Compound & Symmetry & System & Functional & Remark & Result \\
\hline
gaseous MoCl2(NCMe)2 & - & name: bis(acetonitrile)dichloromolybdenum & r2SCAN-D4//ωB97X-D3(BJ) & not checked against measurements & vertical ionization potential 6.52 eV; AIE 6.05 eV \\
Ti3SiC2 & P6_3/mmc & Co_i migration & r2SCAN meta-GGA & - & cobalt Bader net charge in the minimum-energy state -1.01 e; m_Co, lowest-energy state 0.85 μB; defect relaxation volume in the ground state 8.2 Å³; shortest Co–Si interatomic distance in the most stable configuration 2.17 angstrom; shortest Co–Ti interatomic distance in the most stable configuration 2.46 angstrom \\
clean TiN(100) surface & - & bis(tert-butylimido)bis(dimethylamido)molybdenum adsorbed on a full inhibitor layer of aniline (bound by aniline → C6H6N* + ½ H2; 4.5 per nm²), 1.78 nm² supercell, gas pressure 10 Pa & transition-state theory on rev-vdW-DF2//r2SCAN+rVV10 & not checked against measurements; its electronic state is in doubt; with estimated vibrations & lg θeq for molecular adsorption at 250 °C, with no reactions considered -10.8 \\
sublimation Rh2(cod)2Cl2(s) → Rh2(cod)2Cl2(g) & - & molecular crystal in the P21/c structure, primitive cell of 4 formula units & rev-vdW-DF2 & this method missed its lab check on differences between like compounds; this functional's sublimation energies depend on the pseudopotentials & static-lattice sublimation energy 135.0 kJ mol⁻¹; sublimation enthalpy at 298 K, estimated as the static lattice energy magnitude minus 2RT 130.0 kJ mol⁻¹; ΔE (crystal → unrelaxed gas-phase molecules) 152.9 kJ mol⁻¹; conformational energy change from the in-crystal to the relaxed gas-phase geometry -17.9 kJ mol⁻¹ \\
HfO2/Si(001) & - & Hf atom (bonded to 6 O at 1.95 to 2.54 Å; 5.3 Å into the amorphous HfO2 from the interface) in a stack & r2SCAN ΔSCF on HSE06 geometries & atoms' shifts narrowly missed their lab check; one small model of the interface; a final state kept from drawing electrons into an empty level; the frozen core made Hf's shifts 21% too large in test molecules & ΔEB(Hf 4f) referenced to the average line position inside the a-HfO2 layer 0.28 eV \\
MoO2Cl2* → MoO2Cl* + Cl* on Mo(110) & - & - & optB88-vdW//rev-vdW-DF2 & the same calculation in rev-vdW-DF2 missed its lab check; it probably has a faster way to split & activation energy from the adsorbed reactant 0.47 eV; apparent activation energy relative to the gas-phase reactant -4.47 eV \\
the gas-phase dissociative ionization e⁻ + SnF(OH)2 → SnF(OH) + OH⁺ + 2 e⁻ & - & - & B2GP-PLYP-D3(BJ)//ωB97X-D3(BJ) & not checked against measurements & minimum energy thermochemically required for the reaction at 0 K 14.52 eV \\
trigonal LiNbO3 & - & Mo at the Li position & HSE06 hybrid DFT & less sure for a partly filled d or f shell; a charge may not be stable; the host's gap is unsure & charge-state transition level (+4/+3) referenced to the VBM 2.91 eV; charge-state transition level (+4/+3) under the CBM 2.32 eV \\
TiO2 with a rutile-type crystal structure & - & single-domain (111) film, +1% epitaxial strain, C2/c phase, parent rutile axes a ≤ b, T = 0 K, fixed strain & r2SCAN+rVV10 with PBEsol's Born charges and ε∞ & this method missed its lab check; its symmetry isn't settled; undoped rutile TiO2 comes out much too soft & cross-plane relative permittivity εr from the D–E chord between ±1 MV/cm 269; field-induced polarization perpendicular to the film at 1 MV/cm 23.75 μC/cm2; stored energy density at an out-of-plane field of 1 MV/cm 11.08 J/cm³ \\
HfZrO4 & Pc & F-vacancy pair (F_O–Va_O), polar orthorhombic phase, Hf and Zr in alternate (001) planes, charge -3, on the O site with 2 Hf at 2.04 to 2.13 Å and 1 Zr at 2.17 Å and the O site with 2 Zr at 2.04 to 2.16 Å and 1 Hf at 2.13 Å, atom: F with 1 Hf at 2.14 Å, 2 Zr at 2.23 to 2.27 Å and 6 O at 2.51 to 2.77 Å, part of the defect & PBEsol ΔSCF on r2SCAN geometries & such values missed their lab check, which had only other elements; less sure, as charge may have moved towards the hole & F 1s core-level binding energy shift relative to substitutional F on the O site in charge state +1 -0.90 eV \\
CoCp2 adsorbed on bare cubic TaN(100), distorted & - & molecular adsorption, coverage 0.65 nm⁻² & vdW-DF2 & the same calculation in r2SCAN+rVV10 missed its lab check; partly dissociated, with a bond stretched by over 18%; the thin slab distorts; the surface is metastable, as it has a lower form & adsorption energy, negative when adsorption is favourable -1.53 eV \\
α-Al2O3 & R-3c & C on Al's site next to Si on Al's site, charge +2 & r2SCAN meta-GGA & - & ⟨q_Bader⟩ over 3 O atoms at 4.2 Å from the defect centre -1.67 e \\